Calculated properties

Within HSE06 ΔSCF on r2SCAN+rVV10 geometries, a C atom (in a molecule with no bond to the surface; bonded to H, 2 C and Co; one of 5 alike) of intact adsorbed CoCp(CO)2 on am-SiO2 with a surface OH concentration of 4.1 per nm² (θ = 0.69 nm⁻²) (remark: not checked against measurements; one small patch, and a learned potential made the glass; the surface is metastable, as it has a lower form) is found to have a core-level C 1s binding-energy shift (relative to C bonded to H, 2 C and Co in gaseous CoCp(CO)2) of -0.54 eV.

Within PBEsol ΔSCF on r2SCAN+rVV10 geometries, a C atom (bonded to 3 H and C; C-C 1.51 Å) of intact adsorbed Si(OEt)4 on bare Ru(0001) surface (θ = 0.99 nm⁻²) (remark: not checked against measurements; a charge-transfer final state, so the main line may lie higher) is found to have a core-level C 1s binding-energy shift (relative to C bonded to 3 H and C in gaseous Si(OEt)4, after adding the adsorbate-free surface's work function) of 1.34 eV.